First-principles data

Task: estimate the TASK result for O vacancy close to the GaN(0001)/HfO2 interface (interface 1 between GaN (Ga face, (0001)) and amorphous HfO2, 3.0 Å into the HfO2, 3 Hf nearest neighbours) (remark: one site in one model; shallow levels aren't counted; the defect moves or rebonds away from this site; a lower structure may be missing).
Answer: charge state with the lowest formation energy at every Fermi level in the GaN gap 2 e